Computed values

Ag₂GeHgS₂Se₂ (C2) | r²SCAN+rVV10 | K0: 41 GPa
clinopyroxene MgGeO3 (C2/c) | r²SCAN | K0: 128 GPa; vs measured: bulk modulus = 131 GPa (high-clinoenstatite, elastic wave velocity)
Co₂Si (Pnma) | r²SCAN | K0: 235 GPa
Ca₄O₁₂Sn₃Ti (R-3) | r²SCAN | K0: 140 GPa
Hf11ZrNi12 (Imm2) | r²SCAN | K0: 161 GPa
RhGe (Pnma) | r²SCAN | K0: 167 GPa
Hf₂O₂SSe (P2₁) | r²SCAN | K0: 145 GPa
As₂CsGe₄Ru₆Y₂ (I4/mmm) | r²SCAN | K0: 79 GPa
Au₂CdTm (Fm-3m) | r²SCAN | K0: 106 GPa
Ba12Al14O33 (P1) | r²SCAN | K0: 87 GPa
Cu₅Pt₄ (I4/mmm) | r²SCAN | K0: 210 GPa
BaBe₁₃ (Fm-3c) | r²SCAN | K0: 89 GPa